Calculated properties

compound  symmetry  method  remark  E_form [eV atom⁻¹]
hafnium tungsten titanium silicide (Hf2WTiSi4)  #25  DFT-LDA  doubtful: it includes the strain energy of another functional's geometry  -0.39
LuTiNO2  #24  MACE-MPA-0+D3(BJ) (machine-learned potential)  -  -2.88
titanium tantalum tungsten silicide (TiTaW2Si2)  #42  AM05  doubtful: it includes the strain energy of another functional's geometry  -0.50
YSc2Ga3N6  P-3m1  WC  doubtful: it includes the strain energy of another functional's geometry  -1.25